## (110)-oriented ordered ScTe<sub>0.75</sub>Se<sub>0.25</sub> surface (space group Cmmm), outermost layer half a plane of Te, subsurface Sc
r2SCAN results
WF: 4.52 eV

## (111)-oriented ordered Ba<sub>0.5</sub>Sr<sub>0.5</sub>Mg surface (space group Fm-3m), outermost layer Sr, subsurface Mg
r2SCAN results
WF: 2.48 eV